1. SrYPt2Ga2 (P-3m1): r²SCAN formation energy per atom -1.0 eV/atom
2. Na2Ni2PtO6 (C2/m): r2SCAN+U formation energy per atom -1.2 eV/atom
3. Cs2PaI5Br (I4mm): r2SCAN+rVV10 formation energy per atom -1.6 eV/atom
4. Cu2Cr3TaS8 (Pm): r²SCAN formation energy per atom -0.9 eV/atom
5. ordered NiGe0.5Si0.5 (P2_1/m): r²SCAN formation energy per atom -0.4 eV/atom
6. CsSn3Cl8 (Cm): r2SCAN+rVV10 formation energy per atom -1.3 eV/atom
7. Na4NpS5 (I4/m): r²SCAN formation energy per atom -1.4 eV/atom
8. Pd5Bi3 (Cmcm): r²SCAN formation energy per atom -0.2 eV/atom
9. La6NiRu2 (C2/m): r²SCAN formation energy per atom -0.2 eV/atom
10. MgRu2Si (Cmcm): r²SCAN formation energy per atom -0.4 eV/atom
11. CrNb3Se6 (P1): r²SCAN formation energy per atom -0.9 eV/atom
12. LaCuIn (P-62m): r²SCAN formation energy per atom -0.5 eV/atom